| Formula | Symmetry | Case | Method | Remark | Result |
|---|---|---|---|---|---|
| CuPt-ordered In0.5Ga0.5As | R3m | biaxial ε∥ = +1.5%, (0001) plane | PET-OMat-S (machine-learned potential) | - | strain energy Es 4.251 meV atom⁻¹; mean biaxial stress (tension positive) 1.653 GPa |
| trigonal Nb4CN3 | P-3m1 | -2.4% (11-20) biaxial strain, out-of-plane dimension fixed | PET-MAD-S 1.6 (machine-learned potential) | - | strain energy Es 26.75 meV atom⁻¹; mean biaxial stress (tension positive) -17.35 GPa |
| CaCeZr2O7 | Imma | +1.5% biaxial strain in the (100) plane | MACE-MPA-0 (machine-learned potential) | - | strain energy Es 5.053 meV atom⁻¹; mean biaxial stress (tension positive) 3.820 GPa |
| tetragonal CuBiOTe | P4/nmm | uniaxial strain ε = +1.5% along [001] | PET-OMAD-S (machine-learned potential) | - | strain energy Es 0.844 meV atom⁻¹; σ_uniaxial (tensile > 0) 0.996 GPa |
| hexagonal Mn6IrPt | P-6m2 | biaxial ε∥ = +1%, (0001) plane | DFT-LDA | doubtful: it includes the strain energy of another functional's geometry | strain energy Es 19.29 meV atom⁻¹ |
| trigonal SrBi2O6 | P-31m | uniaxial strain ε = -1.5% along [0001] | DFT (PBEsol) | - | strain energy Es 0.882 meV atom⁻¹; σ_uniaxial (tensile > 0) -0.943 GPa |
| Sb2Se2Te | - | sheet, +4.5% biaxial strain in its plane | rev-vdW-DF2 | - | strain energy Es 30.15 meV atom⁻¹; mean in-plane stress (σxx + σyy)/2 (negative in compression) 3.259 N/m |
| monoclinic ordered Si1.5Ge1.5N4 | Pm | +2.25% (010) biaxial strain, out-of-plane dimension fixed | MACE-MPA-0+D3(BJ) (machine-learned potential) | - | strain energy Es 18.00 meV atom⁻¹; mean biaxial stress (tension positive) 10.51 GPa |